Within DD-r2SCANH, C_N (site 3 of 7) in ScGa₃Al₃N₇ (Cm) (1 out of 21) (remark: doubtful) is found to have a computed largest spacing between adjacent energy levels near the Fermi level of 2.260 eV. HfZr₂Ti₂N₅ (I4mm) was studied in PBEsol+DMFT, where its highest long-lived on-site d-electron moment in the paramagnetic (PM) phase equals 0.161 μB and its maximum instantaneous local moment of a d shell equals 1.458 μB. Within PBEsol+D3(BJ), HgZn₃S₂Se₂ (P3m1) is found to have a computed electronic gap between occupied and empty levels of 0.092 eV. A (101̄0)-oriented surface of BaAu₅ (P6/mmm) (t_film = 12.0 Å) was studied in PBEsol, where its E_vac − EF equals 4.73 eV. Within r²SCAN, a (010)-oriented surface of Ta₄W₃ (Cm) (t_film = 6.4 Å) is found to have a mean nearest-neighbour distance of 2.613 Å, a film thickness (nucleus to nucleus) of 4.848 Å and a closest atom–atom distance of 2.500 Å. Within HSE06, V_Au× in Pd₆Au₂Ag (C2/m) (36-atom host supercell) is found to have a N(E) within ~0.4 eV of EF of 0.707 states/eV per atom. Fe substituting for Ni (site 2 of 2) in RhNi4Cu15 (P4/mmm) (12.5% Fe) was studied in r2SCAN+rVV10, where its N(E) within ~0.4 eV of EF equals 0.686 states/eV per atom, its spin polarization near the Fermi level equals -13.41 %, its total magnetization of the cell equals 3.622 μB and its largest local magnetic moment (spin contribution) equals 3.168 μB. Ge substituting for N in Na5MoNO4 (Cmcm) (1 in 4) was studied in PBEsol, where its total magnetization of the cell equals 1 μB and its largest local magnetic moment (spin contribution) equals 0.238 μB. Within HSE06, Sc substituting for Ca in CaCu3O4 (Cmmm) (1 in 4) (remark: doubtful) is found to have a total magnetization of the cell of 3.91 μB and a largest local magnetic moment (spin contribution) of 0.648 μB. V_Mg× (site 3 of 3) in Mg₃MoO₆ (R3) (70-atom host supercell) was studied in OFR2, where its total magnetization of the cell equals 2 μB and its largest local magnetic moment (spin contribution) equals 0.197 μB. Within r²SCAN, Zr₂AuB₂ (Cmmm) is found to have a heat of formation of -0.82 eV/atom. La₃PAs₂ (Immm) was studied in r²SCAN, where its heat of formation equals -1.85 eV/atom. Within r2SCAN+SOC, CePtZn (Pnma) is found to have a N(E) within ~0.4 eV of EF of 1.762 states/eV per atom, a largest local magnetic moment (spin contribution) of 0.507 μB and a largest single-atom μ_orb (magnitude) of 0.234 μB. Sr₂Mg₄Sn₃Ge (C222) was studied in MS-B86bl, where its N(E) within ~0.4 eV of EF equals 0.238 states/eV per atom. SrHg3 (P63/mmc) was studied in r²SCAN, where its cell length a equals 6.997 Å and its lattice constant c equals 5.167 Å. In the lab, it shows a = 6.906, c = 5.106 Å (Ni3Sn type). ZrMoSi (Pnma) was studied in r²SCAN, where its volume equals 16.9 Å³ per atom. Within r²SCAN, the (100) surface of ZrSe2 (Pca21) (13.3 Å film) is found to have a mean nearest-neighbour distance of 2.604 Å, a film thickness (nucleus to nucleus) of 12.32 Å and a closest atom–atom distance of 2.460 Å. Within HSE06, a (100)-oriented surface of SrSbO₂Cl (Cmcm) (t_film = 8.5 Å) is found to have an ionization potential of 6.48 eV. A (110)-oriented surface of HfNi₂Ga (Fm3̄m) (t_film = 8.5 Å) was studied in r2SCAN+rVV10, where its N(E) within ~0.2 eV of EF equals 0.571 states/eV per atom. WTi2Al3 (Amm2) was studied in r²SCAN, where its N(E) within ~0.4 eV of EF equals 0.659 states/eV per atom. Within SCAN, a (001)-oriented surface of TiO₂ (titania) (Pnma) (t_film = 18.1 Å) is found to have a computed Eg of 2.99 eV. Experiment gives bulk TiO2 (phase not stated) a band gap of 3.05 eV (at T above 800 K). Within r2SCAN+D3(BJ), HgP₂ (Cm) is found to have a cell length a of 5.644 Å, a cell parameter along the b axis of 3.260 Å and a lattice constant c of 7.618 Å. La_Ca× in CaLa₂Zn (P4mm) (32-atom host supercell) was studied in HSE06, where its N(E) within ~0.4 eV of EF equals 0.948 states/eV per atom. Within PBEsol, a (001)-oriented surface of BaCuSi (P2₁3) (t_film = 9.8 Å) is found to have a surface formation energy of 0.85 J m-2. Cd_In (site 1 of 3) in In₃Ga₅As₈ (Pm) (1 out of 6) was studied in LDA (remark: doubtful: it includes the strain energy of another functional's geometry), where its substitutional energy equals 0.87 eV. Within r²SCAN, V_Zn× (site 1 of 2) in BaSr₃Zn₂ (C2/m) (36-atom host supercell) is found to have a maximum host-atom displacement of 0.182 Å. Sr₄Cu₃Pd (Pm) was studied in PBEsol, where its N(E) within ~0.4 eV of EF equals 0.577 states/eV per atom and its formation energy referenced to the R3̄m phases of SrCu and SrPd equals -36.14 meV atom⁻¹. Within HSE06, a (100)-oriented surface of SrCd₂Ge₂ (I4/mmm) (t_film = 6.7 Å) (remark: doubtful: it includes the strain energy of another functional's geometry) is found to have a surface formation energy of 0.73 J m-2. A (010)-oriented surface of Y₅TeSe₅ (C2/m) (t_film = 8.6 Å) was studied in HSE06, where its computed Eg equals 0.00 eV. Within HSE06, a thin film exposing the (101̄0) face of Be₃N₂ (beryllium nitride) (roughly 7 angstroms thick) is found to have a computed smallest direct gap of 3.956 eV. A (100)-oriented surface of Ni₈P (I4/mmm) (t_film = 10.9 Å) was studied in PBEsol, where its E_vac − EF equals 4.68 eV. U₂Pd₂In (P4/mbm) was studied in PBEsol+SOC, where its net magnetic moment μ equals 0.69 μB/atom.